At the r²SCAN+rVV10 level, I4/mmm In(101) on R-3m B6As(10-11) (remark: this method failed a lab check: work of separation) shows a work of separation of 1.86 J/m². At the r²SCAN+rVV10 level, TaN(10-10) [P-62m] on top of cubic CaSe(100), coincidence cell 2 (remark: this method failed a lab check: work of separation) shows a work of separation of 1.66 J/m². At the r²SCAN+rVV10 level, P63/mmc Ru(10-10) on Fm-3m BaF2(110) (remark: this method failed a lab check: work of separation) shows a work of separation of 0.915 J/m². At the r²SCAN+rVV10 level, trigonal AlPO4(0001) on top of rhombohedral Fe2O3(0001) shows a work of separation of 2.50 J/m², a shortest distance across of 1.73 Å and an interface dipole of 3.36 eV. According to r²SCAN+rVV10, hexagonal CdSe(11-20) on top of cubic Na2Se(110), coincidence cell 3 has a work of separation of 0.401 J/m², a shortest distance across of 2.67 Å and an interface dipole of 0.930 eV. According to r²SCAN+rVV10, cubic BaS(100) on top of TiO2(100) [P42/mnm] has a work of separation of 0.572 J/m², a shortest distance across of 2.67 Å and an interface dipole of -0.883 eV. According to r²SCAN+rVV10, cubic MgO(100) on top of rhombohedral CdCN2(11-20) has a work of separation of 0.755 J/m², a shortest distance across of 2.32 Å and an interface dipole of -0.359 eV. According to r²SCAN+rVV10, P63/mmc BN(0001) on F-43m InAs(110) has a work of separation of 0.246 J/m², a shortest distance across of 3.39 Å and an interface dipole of -0.246 eV. According to r²SCAN+rVV10, cubic MgO(100) on top of rhombohedral Cs2O(0001), coincidence cell 2 has a work of separation of 0.259 J/m², a shortest distance across of 3.60 Å and an interface dipole of 0.199 eV. At the r²SCAN+rVV10 level, cubic Ag(100) on top of cubic Li2S(111) (remark: this method failed a lab check: work of separation) shows a work of separation of 0.575 J/m². According to r²SCAN+rVV10, AgBiP2S6 in bilayer form (remark: this method failed a lab check: work of separation) has a work of separation of 0.306 J/m². At the r²SCAN+rVV10 level, P4mm BaTiO3(110) on I-42d CuInSe2(110) shows a work of separation of 1.05 J/m², a shortest distance across of 2.25 Å and an interface dipole of -1.30 eV. At the r²SCAN+rVV10 level, trigonal BaMg2Sb2(10-11) on top of trigonal BaMg2Bi2(10-11) shows a work of separation of 0.959 J/m², a shortest distance across of 2.89 Å and an interface dipole of -0.0615 eV. At the r²SCAN+rVV10 level, tetragonal ZnF2(110) on top of hexagonal AlN(10-10) shows a work of separation of 2.14 J/m², a shortest distance across of 1.77 Å and an interface dipole of 1.32 eV. At the r²SCAN+rVV10 level, P63/mmc Ti(10-10) on R-3c Al2O3(01-12), fit 2 (remark: this method failed a lab check: work of separation) shows a work of separation of 2.54 J/m². According to r²SCAN+rVV10, P63mc MoN(11-20) on Fm-3m DyH2(111) has a work of separation of 2.67 J/m², a shortest distance across of 1.86 Å and a contact potential of 1.06 eV. At the r²SCAN+rVV10 level, orthorhombic AlGaN2(100) [wurtzite (11-20)] on top of monoclinic ScAl3N4(010) [wurtzite (11-20)] shows a work of separation of 4.70 J/m², a shortest distance across of 1.87 Å and an interface dipole of 0.960 eV. At the r²SCAN+rVV10 level, cubic BaO(100) on top of tetragonal CuAlSe2(101) shows a work of separation of 0.730 J/m², a shortest distance across of 1.71 Å and an interface dipole of -1.71 eV. According to r²SCAN+rVV10, P42/mnm SnO2(110) on I41/amd LuVO4(100) has a work of separation of 1.34 J/m², a shortest distance across of 1.80 Å and an interface dipole of 0.783 eV. At the r²SCAN+rVV10 level, cubic KF(100) on top of orthorhombic PdSe2(001) shows a work of separation of 0.234 J/m², a shortest distance across of 3.34 Å and an interface dipole of -0.332 eV. According to r²SCAN+rVV10, orthorhombic CaTiO3(001) on top of cubic GaAs(110) has a work of separation of 1.24 J/m², a shortest distance across of 1.97 Å and an interface dipole of -1.74 eV. According to r²SCAN+rVV10, hexagonal Ti(10-10) on top of rhombohedral AgInO2(01-12) (remark: this method failed a lab check: work of separation) has a work of separation of 4.93 J/m². According to r²SCAN+rVV10, cubic Ta(110) on top of cubic ScPt3(111), coincidence cell 4 has a work of separation of 4.92 J/m², a shortest distance across of 2.53 Å and a contact potential of -0.0950 eV. According to r²SCAN+rVV10, cubic KF(100) on top of monoclinic La2Si2O7(011) has a work of separation of 0.687 J/m², a shortest distance across of 2.41 Å and an interface dipole of -0.233 eV. According to r²SCAN+rVV10, P6/mmm YCu5(0001) on P-3c1 Mg4Nb2O9(0001) (remark: this method failed a lab check: work of separation) has a work of separation of 1.52 J/m². At the r²SCAN+rVV10 level, P63/mmc Ru(0001) on Pm-3m ZrRu(111) shows a work of separation of 4.54 J/m², a shortest distance across of 2.54 Å and a contact potential of 1.09 eV. According to r²SCAN+rVV10, MgI2 in bilayer form has a work of separation of 0.181 J/m², a shear stiffness of 8.28 GPa/nm and a gap between the layers' outermost nuclei of 3.56 Å. According to r²SCAN+rVV10, cubic RbBr(100) on top of hexagonal K3As(0001) has a work of separation of 0.250 J/m², a shortest distance across of 3.14 Å and an interface dipole of -0.0125 eV. According to r²SCAN+rVV10, trigonal CaSb2O6(10-11) on top of rhombohedral MgB9N(10-11) has a work of separation of 2.87 J/m², a shortest distance across of 1.42 Å and an interface dipole of 0.212 eV. According to r²SCAN+rVV10, tetragonal SnO2(101) on top of orthorhombic Ca2SnO4(010), coincidence cell 3 has a work of separation of 1.48 J/m², a shortest distance across of 2.05 Å and an interface dipole of 2.36 eV. At the r²SCAN+rVV10 level, orthorhombic Co2Si(001) on top of orthorhombic MoO3(100) (remark: this method failed a lab check: work of separation) shows a work of separation of 1.31 J/m². At the r²SCAN+rVV10 level, Fm-3m NaF(100) on P-3m1 Hf2N2S(0001) shows a work of separation of 0.662 J/m², a shortest distance across of 2.21 Å and an interface dipole of -2.45 eV.